DFT results

| Crystal | Space group | Case | Functional | Remark | Result |
|---|---|---|---|---|---|
| GaN | P63mc | F_i at the mixed-type threading dislocation (b = a+c), b = (1/3)⟨11-23⟩, u = [0001], gliding on (1-100), lowest-energy core of those found, linear defect density 1/(10.4 Å) | DFT (r2SCAN) | this method missed its lab check in Si; the core shifts or is rebuilt, so it depends on the defects' spacing; may not be converged with the cell's size; the clean core glided as it trapped holes | defect–dislocation interaction energy, attraction counted as positive, Fermi energy 0.5 eV above the valence band edge 4.63 eV; defect–dislocation interaction energy, attraction counted as positive, Fermi energy 1.99 eV above the valence band edge 3.06 eV |
| Re2Al | I4/mmm | vacancies created by randomly removing Al atoms, 6.2 defects per 100 lattice sites, i.e. 19% of the Al sublattice | DFT-PBEsol | a cell changed shape, which a film might not allow | d_min(Al–Al) 2.91 angstrom; smallest separation between any aluminum atom and its nearest rhenium neighbour 2.57 angstrom; d_min(Re–Re) 2.52 angstrom |
| interstitial H at the Σ5 (210)[001] symmetric tilt grain boundary in RuAl with the CsCl structure | - | 1.19 nm² per solute atom | DFT-PBEsol | not checked against measurements | free-surface minus interface segregation energy per solute atom (Rice-Wang, negative = embrittling), with the most stable site on either fracture surface -0.73 eV |
| O2 interstitial in amorphous Ga-Zn oxide with a cation ratio of Ga:Zn = 1:5 | - | site: beside a void, species at charge 0: triplet O2, metal bonds: Zn at 2.40 Å for one O, none for the other O | DFT (r2SCAN) | a learned potential made the glass; not checked against measurements, and a related check on crystals missed; one site in one model | effective Hubbard correlation energy U of the defect 0.31 eV |
| gas-phase dissociative ionization e⁻ + ZrCl2(NMe2)2 → ZrCl2(NMe2)⁺ + NMe2 + 2 e⁻ | - | - | r²SCAN-D4//ωB97X-D3(BJ) | not checked against measurements | 0 K thermochemical limit for the reaction 10.37 eV |
| BuNH2 adsorbed on β-Si3N4(0001) with 6.0 NH2 and 6.0 NH per nm² | - | adsorbed without dissociation, 0.67/nm² | r²SCAN+rVV10 | - | energy cost of deforming the surface to its adsorbed geometry 0.01 eV; adsorbate deformation energy 0.02 eV; adsorbate-surface interaction energy relative to the deformed fragments -0.55 eV; dispersion component of the adsorption energy from the nonlocal correlation functional -0.29 eV |
| CH3-functionalized a-SiO2 with 4.1 Si-CH3 sites per nm² | - | surface Si atom (bonded to 3 O, and to O of the adsorbate; 1.5 Å below the adsorbate-free surface's top heavy atom) beside reacted O2 (turned into CH3O2 (with CH3 from the slab, on Si)), θ = 0.69 nm⁻² | r²SCAN+rVV10 | one small patch, and a learned potential made the glass; other products may be lower | min. Si-O bond distance 1.61 angstrom; largest bond length d(Si–O) 1.65 angstrom; bond length between surface Si and adsorbate O 1.66 angstrom |
| extra Sr atom in fluorosilicate glass (SiOF) with 7% F | - | charge state q = 0, lowest-energy site per supercell, averaged over supercells | DFT (r2SCAN) | the glass is a bond-switching model | net Bader charge of Sr 1.70 e; net magnetic moment (spin) 0 Bohr magnetons |
| the aqueous cleavage of the Si-O bond of Si(OSiH3)2(CH3)-OSiH3 (a cluster model of a low-k organosilicate) by HO2⁻ (keeping its O-O bond) | - | 3 further explicit waters, etchant at 1 mol/L, associative path | B3LYP-D4/C-PCM | this method missed its lab check | ΔG(lower → upper point) at T = 25 °C using the barrier-determining pair from ωB97M-V 64.7 kJ mol⁻¹ |
| polar Pca2₁ phase of HfO2 with 6.25 cat.% Ta and N on 3.12% of anion sites | - | cell and ions relaxed to zero stress, single Hf30Ta2O62N2 SQS cell | r²SCAN+rVV10 | - | effective coordination number of tantalum 6.5; mean Ta bond length 2.057 angstrom; effective coordination number of hafnium 6.8; mean Hf bond length 2.132 angstrom; effective coordination number of oxygen 3.4; mean O bond length 2.127 angstrom |
| Si(100)-(2×1):F with one F per dimer atom | - | etch step (*Si)SiF3 + H2O(g) → *SiH + SiF3(OH)(g) (H2O breaking the last Si-Si back bond; once the site has reacted with 2 F2), 1.18 nm² surface cell | HSE06-D3(BJ)//r²SCAN+rVV10 with a ωB97M-V cluster correction | not checked against measurements; may include the relief of strain in an etched pit | relative energy of the separated products (separated reactants = 0) -1.28 eV; reaction energy before product desorption (relative to isolated reactants) -1.77 eV; desorption energy of the gas-phase product 0.49 eV |
| the gas-phase oxidative addition CuCl + HI → CuHClI | - | - | transition-state theory with Eckart tunneling on PW6B95-D3(BJ)//ωB97X-D3(BJ) | the same calculation in ωB97M-V missed its lab check on rates; needs a change of spin, so may be far slower; may be far slower at low pressure; a path in another spin may be far faster | log10 k (k in cm³ molecule⁻¹ s⁻¹, 100 °C, triplet path, high-pressure limit) -41.0; log10 k (k in cm³ molecule⁻¹ s⁻¹, 200 °C, triplet path, high-pressure limit) -34.6; log10 k (k in cm³ molecule⁻¹ s⁻¹, 300 °C, triplet path, high-pressure limit) -30.5; log10 k (k in cm³ molecule⁻¹ s⁻¹, 400 °C, triplet path, high-pressure limit) -27.5 |